HISS gives an O vacancy with added H near the interface of monoclinic HfO2(001) on amorphous SiO2 (0.5 Å into the monoclinic HfO2 from interface 2) (remark: one site in one model; the same calculation in HSE06 missed its lab check) a (+1/-1) charge transition level above the VBM of monoclinic HfO2 of 4.93 eV.